r2SCAN meta-GGA run on CaMg9Au2 (I4_1/amd) finished: density of states at the Fermi energy including spin-orbit interaction = 0.44 per eV per atom
r2SCAN meta-GGA run on PtAuSb4 (P2_1/c) finished: density of states at the Fermi energy including spin-orbit interaction = 0.43 per eV per atom